DFT results

At the r²SCAN+rVV10 level, the band of the O-H stretch of weakly hydrogen-bonded OH bonded to Si (the lower in wavenumber of 2 such; 2 modes per cell) at the reacting site before the step O-H* + HfCp2Me2 → O-Hf(C5H5)2Me* + CH4 on α-cristobalite SiO$_2$(101) surface with 4.9 single silanol groups per nm² (simulation cell of 1.6 nm²) (remark: such values missed their lab check in r2SCAN+rVV10) shows an intensity-weighted band center in the harmonic approximation of 3697 cm-1 and a harmonic frequency of the deuterated isotopologue (D replacing H) of 2693 cm-1.

According to r²SCAN+rVV10, the band of the wag of NH2 bonded to two Hf (mixed with the twist of NH2 bonded to two Hf; 3 modes per cell) at the reacting site before the step N-H* + HfCl4 → N-HfCl3* + HCl on aminated m-HfO$_2$(001) carrying 3.8 μ2-NH$_2$ and 3.8 μ2-OH per nm² (simulation cell of 1.1 nm²) (remark: such values missed their lab check in r2SCAN+rVV10) has an intensity-weighted band center in the harmonic approximation of 724 cm-1 and a harmonic frequency of the deuterated isotopologue (D replacing H) of 559 cm-1.

At the rev-vdW-DF2 level, the band of the scissor of SiH2 bonded to two Ge (one mode per cell) at the reacting site before the step SiH2* → SiH* + H* (bridging neighbouring atoms of two dimers in one row (Ge and Ge)) on otherwise clean Si(001)-2×1, with its top layer of Ge (simulation cell of 2.4 nm²) shows a harmonic vibrational wavenumber ν̃ of 875 cm-1.